Within DD-PBE0 on HSE06 geometries, a Ca–Mn defect pair (Ca_Ga–Mn_Ga) in wurtzite GaN in P63mc (charge -1, spin 2, about Cs symmetry, nucleus: Ga with 4 N at 1.92 to 1.96 Å, 3.21 Å from the atom with the most spin, mean of 2 alike) is found to have a quadrupole coupling eQVzz/h of ⁶⁹Ga of -4.82 MHz and a net spin on the atom (in its Voronoi cell) of 0.012 electrons.

A Mg–Ga defect pair (Mg_Ga–Ga_i) in β-Ga2O3 in C2/m (charge +1, spin 1/2, on the Ga site with 6 O at a mean 2.00 Å, about C1 symmetry, nucleus: Ga with 4 O at 1.82 to 2.02 Å and 1 Ga at 2.48 Å, part of the defect, 2.48 Å from the atom with the most spin) was studied in r2SCAN on HSE06 geometries (remark: this charge is never the stable one), where its quadrupole coupling eQVzz/h of ⁶⁹Ga equals -27.7 MHz and its net spin on the atom (in its Voronoi cell) equals 0.154 electrons.